Simulation summary

Formula	Symmetry	Case	Functional	Result
Ta3Rh5	No. 65	-1.6% (001) biaxial strain	optB88-vdW	N(E) within ~0.2 eV of E_F 0.810 states/eV per atom
Ag2Zn5Al	I4/mmm	-	HSE06 hybrid DFT	N(E) within ~0.2 eV of E_F 0.272 states/eV per atom
ordered Sn0.5Ge0.2Si0.3	No. 160	-	rev-vdW-DF2	N(E) within ~0.2 eV of E_F 0.175 states/eV per atom
Y2PdN2	No. 139	-	r2SCAN meta-GGA	N(E) within ~0.2 eV of E_F 0.021 states/eV per atom
GaB3As3P	No. 156	-	r2SCAN meta-GGA	N(E) within ~0.2 eV of E_F 0.098 states/eV per atom
MgCdInBi	No. 47	under uniaxial strain of -0.8% in the [001] direction	r2SCAN meta-GGA	N(E) within ~0.2 eV of E_F 0.364 states/eV per atom; ⟨v_F⟩ 10.33 10⁵ m/s
LaPtCu2	No. 160	at the lattice parameters of LaNiCu2	r2SCAN+rVV10	N(E) within ~0.2 eV of E_F 0.395 states/eV per atom; ⟨v_F⟩ 4.819 10⁵ m/s
V8Au	I4/mmm	-	HSE12	N(E) within ~0.2 eV of E_F 0.600 states/eV per atom